Calculated properties

With RPBE, we obtain for H diffusion in fcc Al (bulk) (remark: the same calculation in r2SCAN missed its lab check) a migration barrier of the interstitial H of 0.18 eV.
With RPBE, we obtain for H diffusion along the Σ3 (112)[1-10] symmetric tilt grain boundary in fcc Rh (remark: the same calculation in r2SCAN missed its lab check) a barrier to interstitial diffusion of H along [11̄0] of 0.06 eV and a barrier to interstitial diffusion of H along [111̄] of 0.57 eV.
With RPBE, we obtain for H diffusion along the (112̄2)[11̄00] symmetric tilt grain boundary in hcp Ru (remark: the same calculation in r2SCAN missed its lab check) a barrier to interstitial diffusion of H along [11̄00] of 0.59 eV and a barrier to interstitial diffusion of H along [112̄3̄] of 0.44 eV.